We ran ωB97M-V//ωB97X-D3(BJ) on the gas-phase dissociation Ti(SiMe3)Cl3⁻ → Ti(SiMe3)Cl2⁻ + Cl (remark: not checked against measurements) and found that its E$_{diss}$ at 0 K is 4.77 eV.